DFT results

Zn2MgTe3 in #156
functional: PET-OMat-S (machine-learned potential)
lowest zone-center optical phonon frequency (negative if imaginary): 33.18 cm^-1

TeS2 in #5, +3.6% biaxial strain in the (100) plane, other dimensions held
functional: PET-OMAD-S+D3(BJ) (machine-learned potential)
remark: doubtful: it relaxed to a cell whose proportions differ from the given one's by over 8%
elastic strain energy: 18.99 meV/atom
half-trace of the in-plane stress tensor (compression negative): 3.286 GPa

Be2Si2Bi3Sb in #5
functional: GGA-PBEsol
polycrystalline transverse sound velocity: 2.281 km s⁻¹
Debye temperature Θ_D from the average sound velocity: 253.9 K

Sc2BrCl5 in #1
functional: r2SCAN+D3(BJ)
ρ: 2.708 g/cm³
⟨d_NN⟩: 2.506 Å
cell parameter a: 6.366 Å
lattice constant b: 6.425 Å
lattice parameter c: 7.001 Å
mean Br–neighbor distance (2 nearest neighbors): 2.634 Å

Ag2Cd2Ca in #139
functional: PET-OMat-S (machine-learned potential)
formation energy from the elements: -0.16 eV/atom

Pd, +1.5% biaxial strain in the (111) plane, other dimensions held
functional: GGA-PBEsol
density of states within about 0.2 eV of the Fermi energy: 2.270 states/eV per atom
average Fermi velocity: 2.882 10⁵ m/s
free-carrier plasma energy averaged over all directions: 7.261 eV
Drude ħω_p (ab-plane component): 7.165 eV
Drude ħω_p (c-axis component): 7.449 eV
ρ × λ (directional average): 4.092 10⁻¹⁶ Ω m²
measured: unstrained Pd (Fm-3m): plasma energy = 5.5 eV, plasma energy = 6.5 eV (crystalline, Drude range up to 0.16 eV, damping 0.16 eV, optical), plasma energy = 5.67 eV (from infrared Drude fit, optical)

SrCaZnBiAs in Cmc21
functional: GGA-PBEsol
VRH shear modulus G: 28.84 GPa
Young's modulus E in the Hill approximation: 70.75 GPa
max. Γ phonon freq. (computed cell): 242.7 cm^-1
excess enthalpy over a mechanical mixture of Cmc21 SrCaZnAs2 and Cmc21 SrCaZnBi2: 2.484 meV/atom
Poisson's ratio (Hill): 0.227
isotropic aggregate V_P: 3.738 km s⁻¹

Al2Ga2As3Sb in #35, +3% uniaxial strain along [010], other dimensions held
functional: HSE
remark: without LO-TO splitting
highest phonon wavenumber at q = 0 (without LO–TO splitting): 354 cm^-1

Zn2HgSe3 in #44
functional: GGA-PBEsol
remark: without LO-TO splitting
highest phonon wavenumber at q = 0 (without LO–TO splitting): 221 cm^-1

hexagonal CrSi2, -2% biaxial strain in the (0001) plane
functional: HSE
theoretical E_g^dir: 1.716 eV
elastic strain energy: 14.81 meV/atom
half-trace of the in-plane stress tensor (compression negative): -10.76 GPa
measured: unstrained CrSi2 (P6222): smallest direct gap = 0.67 eV (optical absorption)

Zn4OS3 in #31
functional: GGA-PBEsol
cell volume per atom: 17.1 Å^3/atom

BiZnCsF6 in #149
functional: PET-MAD-S 1.6 (machine-learned potential)
lowest zone-center optical phonon frequency (negative if imaginary): -52.49 cm^-1

OsRb2O2F4 in #12
functional: GGA-PBEsol
remark: doubtful
mean high-frequency relative permittivity: 2.675
static refractive index n(0) averaged over directions: 1.635

GaInSc6N8 in #160
functional: r²SCAN
cell volume per atom: 11.3 Å^3/atom

CaTeO4 in P2/c
functional: GGA-PBEsol
theoretical band-gap energy: 1.97 eV

PbCs2Cl2At2 in #139, at 1.5 GPa
functional: HSE12s
cell volume per atom: 42.1 Å^3/atom